With r2SCAN on r2SCAN+rVV10 geometries, we obtain for an unsupported (111) nanosheet comprising 4 cationic layers of orthorhombic Pca21-ZrO$_{2}$ (polar axis c, with 1 × (OH⁻ added on the positive face and H⁺ added on the negative face) per 46 Å² cell) (remark: not checked against measurements) a surface energy σ (mean of both faces, relative to the crystal and free H2O at 0 K) of 0.96 J/m2, an energy with respect to the bulk monoclinic (P21/c) phase and isolated H$_{2}$O at 0 K of 393.9 meV per cation, a bulk energy difference ΔE, parent phase minus monoclinic (P21/c) phase of 50.0 meV per cation and an adsorption energy ΔE$_{ads}$ of H$_{2}$O on the bare slab, normalized per pair of surface charges added (negative if stabilizing) of -2.033 eV.
Calculations on an unsupported (010) nanosheet comprising 2 cationic layers of orthorhombic Pca21-Hf$_{0.5}$Zr$_{0.5}$O$_{2}$ (polar axis c, Hf and Zr in alternate planes, with 2 H2O taken up on each face per 27 Å² cell) with r2SCAN on r2SCAN+rVV10 geometries (remark: the same calculation in r2SCAN+rVV10 missed its lab check) yield a surface energy σ (mean of both faces, relative to the crystal and free H2O at 0 K) of -0.13 J/m2.
With LDA on r2SCAN+rVV10 geometries, we obtain for a substrate-free HfO$_{2}$ film 6 cation layers thick, cut parallel to the (001) plane of the tetragonal P42/nmc crystal (indexed on a 3.6 × 3.6 × 5.2 Å cell, with 2 × (O replaced by 2 F) on each face per 25 Å² cell) (remark: not checked against measurements; it may have no barrier to the lower form; only metastable) a surface energy σ (mean of both faces, relative to the crystal and free HF and H2O at 0 K) of -1.00 J/m2, an energy measured from bulk monoclinic (P21/c) and reservoirs of free HF and H$_{2}$O at 0 K of -148.9 meV per cation, an E$_{sub}$ per substitution of 2 F for one O on the pristine slab, using HF and producing H$_{2}$O (negative when energetically favoured) of -2.177 eV and an absolute electrostatic potential energy difference between the vacuum regions on either side of the slab of 0.00 eV.